DFT results

When La2FeMoO6 (P21/c) is calculated with r2SCAN+U, the shear modulus is 73 GPa and the Young modulus is 192 GPa.
When Mo₅GeB₂ (I4/mcm) is calculated with linear response in r2SCAN, the λ is 0.79.